triclinic TaV2O6 (tantalum vanadium oxide) (P1, triclinic) was studied in r2SCAN+U shifted to the HSE06 gap, where its long-wavelength refractive index equals 2.27, its optical permittivity ε_opt equals 5.16, its n at 589 nm equals 2.42, its long-wavelength refractive-index anisotropy equals 0.200, its birefringence at a wavelength of 589 nm equals 0.319 and its direct absorption onset at α = 1 μm⁻¹ equals 2.53 eV.
K5IBr4 (I4/mmm) was studied in r2SCAN+rVV10 shifted to the HSE06 gap, where its long-wavelength refractive index equals 1.64, its optical permittivity ε_opt equals 2.68, its n at 589 nm equals 1.66, its long-wavelength refractive-index anisotropy equals 0.001, its birefringence at a wavelength of 589 nm equals 0.001 and its Vd equals 35.